rVV10 gives Ag2C2N2OS [No. 6] a formation energy per atom of -0.04 eV per atom.

optB88-vdW gives HfZrSn2S8 [Cm] (remark: doubtful: it includes the strain energy of another functional's geometry) a formation energy per atom of -1.12 eV per atom.

RPA@r2SCAN predicts that RuTa2 [No. 164] has a formation energy per atom of -0.31 eV per atom.

HSE predicts that InPd2Ta [No. 123] has a formation energy per atom of -0.46 eV per atom.

DFT-LDA predicts that Cd3O6Sn2Zn [No. 5] (remark: doubtful: it includes the strain energy of another functional's geometry) has a formation energy per atom of -1.29 eV per atom.

HSE predicts that AgCLu2Ru [No. 123] (remark: doubtful: it includes the strain energy of another functional's geometry) has a formation energy per atom of -0.47 eV per atom.

GGA-PBEsol gives GaKSe4Zn2 [No. 82] a formation energy per atom of -0.61 eV per atom.

r2SCAN-L gives HfMgN4Sc2 [No. 10] (remark: doubtful: it includes the strain energy of another functional's geometry) a formation energy per atom of -1.87 eV per atom.